DFT results

surface reaction AlCl3* → AlCl2* + Cl* over NiAl(110) (Al/Ni termination) at an acac coverage of 2.4 per nm², 1.64 nm² cell, acac: acetylacetonate / harmonic transition-state theory on rev-vdW-DF2 (remark: this method missed its lab check on clean surfaces' barriers; the saddle has no imaginary mode on a rigid slab; may be too fast, as any rise to the separated fragments isn't counted) / log10(kf/s⁻¹) at 200 °C: 10.2 / log10(kf/s⁻¹) at 300 °C: 10.5 / log10(kf/s⁻¹) at 400 °C: 10.7 / log10 of the reactive sticking coefficient at 300 °C, neglecting site blocking by the layer: 0.0
In-Ga-Zn oxide (amorphous, 10:1:1 metal atomic ratio), O atom (bonded to 3 In and 1 Zn; 2.88 Å from the defect) at an O vacancy with one H 2.5 Å away (charge -1; as H on metal; the missing O was bonded to 3 In and 1 Ga; the metals nearest to the vacant site are Ga at 1.6 Å, In at 2.1 Å, In at 2.2 Å, In at 2.4 Å and In at 3.6 Å) / DFT-r2SCAN (remark: such values missed their lab check; a learned potential made the glass; the structure isn't a minimum in HSE06; metals trap two of the electrons, and in HSE06 such forms are almost never as stable as charge +1) / C_Q (e²qQ/h) of ¹⁷O: -2.90 MHz / EFG asymmetry parameter η: 0.86
Si3H8 adsorbed on Si-terminated IrSi(011) (axes b < a < c) precovered with 4.4 PF3 per nm², cell cross-section 1.57 nm^2 / optB88-vdW//rev-vdW-DF2 (remark: the same calculation in rev-vdW-DF2 missed its lab check on clean surfaces; an adsorbed state may be short-lived; it may split as it lands; it binds differently on the clean surface) / weakening of adsorption relative to the clean surface (positive if weaker): 0.05 eV
free-standing (011) slab of monoclinic (P21/c) Hf0.5Zr0.5O2 with 8 cation layers, layered Hf/Zr ordering, 1 adsorbed HF per face, 38 Å² surface cell / r²SCAN+rVV10 (remark: not checked against measurements; sensitive to the arrangement of H) / effective coordination number in cation layer 7, counted from the surface with the higher vacuum level: 6.7 / effective coordination number in cation layer 8, counted from the surface with the higher vacuum level: 5.8